Simulation summary

Within HSE06 hybrid DFT, Hf2NbGe2 in P4/mbm is found to have a density of states within about 0.2 eV of the Fermi level of 0.339 states/eV per atom.
MnB4 in Pnnm (uniaxial strain ∥ [001]: +1.5%, transverse dimensions constant) was studied in DFT (PBEsol), where its density of states within about 0.2 eV of the Fermi level equals 0.174 states/eV per atom, its spin polarisation near the Fermi level equals -25.12 %, its largest spin moment on one atom equals 0.571 μB, its energy relative to the unstrained cell equals 2.378 meV/atom and its uniaxial stress, positive in tension equals 7.406 GPa.
Within BEEF-vdW, Ti2Pt6B in Fm-3m is found to have a density of states within about 0.2 eV of the Fermi level of 1.317 states/eV per atom, a spin polarisation near the Fermi level of 71.11 % and a largest spin moment on one atom of 0.908 μB.
Ir2Pt7 in P-31m was studied in r2SCAN meta-GGA, where its density of states within about 0.2 eV of the Fermi level equals 1.538 states/eV per atom.
Mn2CrGeS6 in R3 was studied in r2SCAN meta-GGA, where its density of states within about 0.2 eV of the Fermi level equals 0.229 states/eV per atom, its spin polarisation near the Fermi level equals 30.71 % and its largest spin moment on one atom equals 3.642 μB.
In2ZnSiO4 in C2/m ((001)-plane biaxial strain: +3%) was studied in SCAN+rVV10, where its density of states within about 0.2 eV of the Fermi level equals 0.031 states/eV per atom.
Within DFT (PBEsol), La2Ni4P3 in I-4m2 is found to have a density of states within about 0.2 eV of the Fermi level of 0.291 states/eV per atom, a shear modulus (Hill average) of 69.08 GPa, a Young's modulus (Hill average) of 178.5 GPa, an elastic constant C11 of 243.5 GPa, an elastic constant C12 of 85.88 GPa and an elastic constant C13 of 95.08 GPa.
Within OFR2, Zr5C4O in R-3m is found to have a density of states within about 0.2 eV of the Fermi level of 0.306 states/eV per atom.
Mn2FePtPd2 in P4mm (+1.5% [110] uniaxial strain) was studied in DFT (PBEsol) (remark: not the ground state), where its density of states within about 0.2 eV of the Fermi level equals 0.603 states/eV per atom, its spin polarisation near the Fermi level equals -49.40 %, its largest spin moment on one atom equals 3.807 μB, its energy relative to the unstrained cell equals 1.392 meV/atom and its uniaxial stress, positive in tension equals 2.181 GPa.
Ti5Ru3 in P4/mmm (+1.6% biaxial strain in the (100) plane) was studied in DFT (PBEsol), where its density of states within about 0.2 eV of the Fermi level equals 0.727 states/eV per atom, its energy relative to the unstrained cell equals 9.056 meV/atom and its mean in-plane stress, positive in tension equals 6.104 GPa.
Within HSE06 hybrid DFT, SrMgAg2Au3 in C2 (constrained to the CaMgAg2Au3 lattice) is found to have a density of states within about 0.2 eV of the Fermi level of 0.321 states/eV per atom.
B2 TiPt was studied in GAM, where its density of states within about 0.2 eV of the Fermi level equals 1.472 states/eV per atom and its mean Fermi velocity equals 3.888 10⁵ m/s.
U2TlSe6 in Immm was studied in DFT-LDA, where its density of states within about 0.2 eV of the Fermi level equals 1.645 states/eV per atom, its spin polarisation near the Fermi level equals 92.18 % and its largest spin moment on one atom equals 1.669 μB.
Ga5N2Sb3 in Cm was studied in DFT (PBEsol), where its density of states within about 0.2 eV of the Fermi level equals 0.113 states/eV per atom.
Nb3SnGe5 in C2 was studied in SOGGA11, where its density of states within about 0.2 eV of the Fermi level equals 0.424 states/eV per atom.
Within r2SCAN meta-GGA, CrFePt6 in P4/mmm is found to have a density of states within about 0.2 eV of the Fermi level of 0.988 states/eV per atom, a spin polarisation near the Fermi level of 36.01 % and a largest spin moment on one atom of 3.549 μB.
Ni3Sb2 in Ibam (on the lattice of Pd3Sb2) was studied in DFT (PBEsol), where its density of states within about 0.2 eV of the Fermi level equals 0.556 states/eV per atom.
Within DFT (PBEsol), Ti2Ni4ZnAl in P-3m1 (-3.6% [1-100] uniaxial strain) is found to have a density of states within about 0.2 eV of the Fermi level of 0.762 states/eV per atom, an energy relative to the unstrained cell of 9.976 meV/atom and a uniaxial stress, positive in tension of -6.938 GPa.
Within PBEsol+SOC, Rh3Sn4 in R-3m is found to have a density of states within about 0.2 eV of the Fermi level of 0.789 states/eV per atom.
CoAgAl6 in R3m was studied in DFT (PBEsol), where its density of states within about 0.2 eV of the Fermi level equals 0.532 states/eV per atom, its spin polarisation near the Fermi level equals -21.07 % and its largest spin moment on one atom equals 0.851 μB.
Pd3Si4 in R-3m was studied in DFT (PBEsol), where its density of states within about 0.2 eV of the Fermi level equals 0.326 states/eV per atom.
Cr2Rh3Cu in P4/mmm was studied in DFT (PBEsol), where its density of states within about 0.2 eV of the Fermi level equals 0.998 states/eV per atom.
V3Al2C2N3 in R3m ((10-10)-plane biaxial strain: -1%) was studied in r2SCAN meta-GGA, where its density of states within about 0.2 eV of the Fermi level equals 0.369 states/eV per atom, its energy relative to the unstrained cell equals 3.721 meV/atom and its mean in-plane stress, positive in tension equals -6.781 GPa.
Within HSE06 hybrid DFT, Ba4SiGe3 in Cm (-1.6% [010] uniaxial strain) is found to have a density of states within about 0.2 eV of the Fermi level of 0.220 states/eV per atom, an energy relative to the unstrained cell of 1.580 meV/atom and a uniaxial stress, positive in tension of -1.007 GPa.
Within r2SCAN meta-GGA, ZrPd3Si5 in Imm2 is found to have a density of states within about 0.2 eV of the Fermi level of 0.320 states/eV per atom.
Within mTASK, W6PtRh in P4/mmm is found to have a density of states within about 0.2 eV of the Fermi level of 0.787 states/eV per atom.
RhSn in R-3m was studied in r2SCAN meta-GGA, where its density of states within about 0.2 eV of the Fermi level equals 0.407 states/eV per atom, its mean Fermi velocity equals 7.774 10⁵ m/s and its energy relative to the P213 structure equals 193.0 meV/atom.
Within r2SCAN meta-GGA, In2AlP2Sb in P-3m1 is found to have a density of states within about 0.2 eV of the Fermi level of 0.344 states/eV per atom.
Sc8Si in I4/mmm (constrained to the Hf8Si lattice) was studied in HSE12, where its density of states within about 0.2 eV of the Fermi level equals 1.006 states/eV per atom.
Mn2Fe3Co2Pt in C2/m (+3.6% [001] uniaxial strain) was studied in r2SCAN meta-GGA, where its density of states within about 0.2 eV of the Fermi level equals 0.335 states/eV per atom, its spin polarisation near the Fermi level equals -19.05 % and its largest spin moment on one atom equals 3.590 μB.
Ni3AlSn2 in P4/mmm (at 2.5 GPa) was studied in HSE06 hybrid DFT, where its density of states within about 0.2 eV of the Fermi level equals 0.188 states/eV per atom.
Zr3TaGe2 in P-3m1 was studied in r2SCAN meta-GGA, where its density of states within about 0.2 eV of the Fermi level equals 0.524 states/eV per atom.